Calculated properties

crystal & symmetry & method & net magnetization [μB per atom] \\
\hline
Fe$_{2}$CoRu intermetallic & Fm$\bar{3}$m, #225 & OFR2 & 2.19 \\
C$_{4}$Hf$_{7}$MgN$_{4}$ & R3m, #160 & LDA & 0.00 \\